AK13 predicts that Hg_Cu in 2H-ScCuO2 (1-in-8 replacement) has a net spin moment of the cell of 0.999 μB and a largest spin moment on one atom of 0.251 μB.

r²SCAN+D3(BJ)-ATM+SOC predicts that a TaMo5(10-10) slab (P-3m1, #164) (d_slab = 11.6 Å) has a work function of 4.0 eV.

r²SCAN predicts that a neutral Ca vacancy in CaRh3GaGe (P-6m2) (36-atom cell) has a mean outward shift of the defect site's first shell of neighbours of -0.037 Å and a largest shift of a host atom of 0.613 Å.

LDA predicts that the (010) surface of MgV2Se4 (C2/m) (8.5 Å film) has a work function of 4.9 eV.

PBEsol predicts that an In2S2Se(001) slab (C2/c, #15) (d_slab = 11.9 Å) has an electron affinity of 5.5 eV.

GW (G₀W₀@r²SCAN) predicts that a RbLaSe2(11-20) slab (R-3m, #166) (d_slab = 4.4 Å) has a theoretical smallest direct gap of 5.267 eV.

PBEsol predicts that a neutral Hf vacancy in HfNi2ZnAl4 (I4/mmm) (32-atom cell, from the pure elements) has a defect formation energy of 2.7 eV.

r²SCAN+D3(BJ) predicts that Bi_Te (site 2 of 3) in Hf2NbS3Te3 (P3m1, #156) (1-in-12 replacement) has a density of states within about 0.4 eV of the Fermi level of 0.428 states/eV per atom.

PBEsol gives Zn substituting for Ge in Sc4Ir7Ge6 (Im-3m) (1 in 12) a substitution energy of 1.1 eV.

MGGAC gives a Fe2AlSi(110) slab (P4/mmm, #123) (d_slab = 11.8 Å) a work function of 4.6 eV.

HSE06 gives a TiTaIr2(110) slab (P4/mmm, #123) (d_slab = 10.2 Å) a work function of 4.6 eV.

PBEsol predicts that a neutral Ge vacancy (site 9 of 14) in SnGe14Si (R3m) (48-atom cell) has a theoretical gap between filled and empty levels of 0.000 eV.

PBEsol gives Cd_V in MgV2O5 (Cmcm, #63) (12.5% Cd substitution) a lattice constant a of 3.600 Å, a lattice constant b of 9.986 Å, a lattice constant c of 11.16 Å, a mean distance from the doped site to its nearest neighbour of 2.102 Å and a change in volume per atom of -0.950 %.

r²SCAN gives a ZrCoNiSn(110) slab (F-43m, #216) (d_slab = 8.8 Å) a mean distance to the nearest neighbour of 2.561 Å, a distance between the film's outermost nuclei of 6.841 Å and a shortest distance between two atoms of 2.496 Å.

LDA gives P substituting for S (next to 1 Ti and 2 Zr) in a sheet of Zr3TiS8 (1 in 24) (remark: doubtful: it includes the strain energy of another functional's geometry) a substitution energy of 2.6 eV.

r²SCAN predicts that V_O^{×} in CdTiTeO6 (P312, #149) (simulation box of 27 atoms) has a mean outward shift of the defect site's first shell of neighbours of 0.071 Å and a largest shift of a host atom of 0.409 Å.